First-principles data

When Co5Te8 (#12) is calculated with r2SCAN (remark: doubtful: it includes the strain energy of another functional's geometry), the formation energy is -0.15 eV/atom.

When Sb8SeS5Te6 (#6) is calculated with r²SCAN+D4 (remark: doubtful: it includes the strain energy of another functional's geometry), the formation energy is -0.23 eV/atom.

When RhAsS (#31) is calculated with r2SCAN, the formation energy is -0.72 eV/atom.

When NaBaVF6 (P312) is calculated with LDA (remark: doubtful: it includes the strain energy of another functional's geometry), the formation energy is -3.38 eV/atom.

When LaFeAl4 (Pmma) is calculated with PET-OMat-S (machine-learned potential), the formation energy is -0.44 eV/atom.

We ran HSE06 on NbTi5C3 (#157) and found that its formation energy is -0.74 eV/atom.

When C16H24F4CuN2 (#5) is calculated with N12 (remark: doubtful: it includes the strain energy of another functional's geometry), the formation energy is -0.39 eV/atom.

When AgCoLa2 (#11) is calculated with r2SCAN, the formation energy is -0.12 eV/atom.

We ran PET-MAD-S 1.6 (machine-learned potential) on PbRbK3P2 (#160) and found that its formation energy is -0.20 eV/atom.

We ran HSE06 on Ba2CoZnO2S2 (P3m1) and found that its formation energy is -1.92 eV/atom.

We ran SevenNet-l3i5 (machine-learned potential) on ScSb2O4Cl (#123) and found that its formation energy is -1.96 eV/atom.

We ran MACE-MPA-0 (machine-learned potential) on Ge5STe4 (#166) and found that its formation energy is -0.10 eV/atom.

When Nb2PtS6 (#12) is calculated with rev-vdW-DF2, the formation energy is -0.89 eV/atom.

We ran r2SCAN on Zn2Ge2AsP2Sb (#1) and found that its formation energy is -0.18 eV/atom.

We ran SCAN on Na2H4InO4I (#129) (remark: doubtful: it includes the strain energy of another functional's geometry) and found that its formation energy is -1.40 eV/atom.

We ran RPA@r²SCAN on TeAsCl (P3m1) and found that its formation energy is -0.34 eV/atom.